First-principles data

intermediate for aqueous cleavage of the Y-O bond in the Y(OH)2(H2O)-OY(OH)2(H2O) cluster model of Y2O3 by HF in the presence of H3O⁺, 3 further explicit waters, etchant at 1 mol/L, its parts already together, a path on which the metal first binds the new group; at this point: with the bond whole and a new group other than water on the metal | ωB97M-V/SMD//B3LYP-D4 | Y–O(leaving group) Wiberg bond index 0.44 | partial charge on the central Y from IAO population analysis 1.50 e | charge of the departing O atom in the intrinsic atomic orbital basis -0.84 e | new-bond Y–F Wiberg index 0.61